compound; symmetry; theory; result
Y5CoAu4; P4/mmm; DFT-r2SCAN; net magnetic moment 0.09 μB/atom
BaPbSc4O8; F-43m, no. 216; evGW0@r²SCAN; computed smallest direct gap 4.317 eV